EtCpH adsorbed on Rh(211), EtCpH: 1-ethylcyclopentadiene by rev-vdW-DF2 => zero-point energy change on adsorption 0 eV, net Bader charge on the adsorbate -0.06 e, work function change on adsorption (one adsorbate per 1.07 nm²) -0.84 eV, highest harmonic wavenumber of the adsorbate 3094 cm-1
NiCp2 adsorbed on Ni(111) by rev-vdW-DF2 => zero-point energy change on adsorption -0.05 eV, net Bader charge on the adsorbate 0.02 e, work function change on adsorption (one adsorbate per 1.32 nm²) -1.26 eV, highest harmonic wavenumber of the adsorbate 3156 cm-1
CoH(PF3)4_ads on cobalt (0001) by rev-vdW-DF2 => zero-point energy change on adsorption 0 eV, net Bader charge on the adsorbate -0.16 e, work function change on adsorption (one adsorbate per 1.33 nm²) -0.16 eV, highest harmonic wavenumber of the adsorbate 1840 cm-1
SiF4 adsorbed on the Si-terminated (10-11) surface of hexagonal MoSi2 by rev-vdW-DF2 => zero-point energy change on adsorption 0.02 eV, net Bader charge on the adsorbate -0.05 e, work function change on adsorption (one adsorbate per 1.07 nm²) -0.02 eV, highest harmonic wavenumber of the adsorbate 984 cm-1
SiH2Br2 adsorbed on Si-terminated NbSi2(10-12) by rev-vdW-DF2 (remark: some starts fell apart, so it may be short-lived) => zero-point energy change on adsorption -0.05 eV, net Bader charge on the adsorbate -0.66 e, work function change on adsorption (one adsorbate per 1.53 nm²) 0.10 eV, highest harmonic wavenumber of the adsorbate 1440 cm-1
AlH2(N(CH3)2) adsorbate on the Al-terminated (110) surface of Al3Ti by rev-vdW-DF2 (remark: some starts fell apart, so it may be short-lived) => zero-point energy change on adsorption 0.03 eV, net Bader charge on the adsorbate -0.97 e, work function change on adsorption (one adsorbate per 1.4 nm²) -0.18 eV, highest harmonic wavenumber of the adsorbate 2995 cm-1
SiCl3CH3/C49-TiSi2(021) (Si-terminated, a < c < b) by rev-vdW-DF2 => zero-point energy change on adsorption 0.01 eV, net Bader charge on the adsorbate -0.05 e, work function change on adsorption (one adsorbate per 1.36 nm²) 0.04 eV, highest harmonic wavenumber of the adsorbate 3035 cm-1
BH2Br_ads on tungsten (110) by rev-vdW-DF2 => zero-point energy change on adsorption 0.03 eV, net Bader charge on the adsorbate -0.77 e, work function change on adsorption (one adsorbate per 1.14 nm²) -0.23 eV, highest harmonic wavenumber of the adsorbate 1985 cm-1
CH3NCH2/RuSi(110) (CsCl-type, Ru/Si-terminated) by rev-vdW-DF2 => zero-point energy change on adsorption 0.07 eV, net Bader charge on the adsorbate -0.84 e, work function change on adsorption (one adsorbate per 0.97 nm²) -0.58 eV, highest harmonic wavenumber of the adsorbate 3009 cm-1
adsorbed AlH2(CH2CHCH2) on Al/Ni-terminated NiAl(110) by rev-vdW-DF2 => zero-point energy change on adsorption 0.05 eV, net Bader charge on the adsorbate 0.02 e, work function change on adsorption (one adsorbate per 0.94 nm²) -0.44 eV, highest harmonic wavenumber of the adsorbate 3128 cm-1
SiFI3 adsorbed on Ni/Si-terminated NiSi(111) by rev-vdW-DF2 => zero-point energy change on adsorption 0.01 eV, net Bader charge on the adsorbate 0.05 e, work function change on adsorption (one adsorbate per 1.16 nm²) -0.18 eV, highest harmonic wavenumber of the adsorbate 856 cm-1
CF2CO_ads on ruthenium (0001) by rev-vdW-DF2 => zero-point energy change on adsorption 0.01 eV, net Bader charge on the adsorbate -0.84 e, work function change on adsorption (one adsorbate per 1.02 nm²) 0.32 eV, highest harmonic wavenumber of the adsorbate 1245 cm-1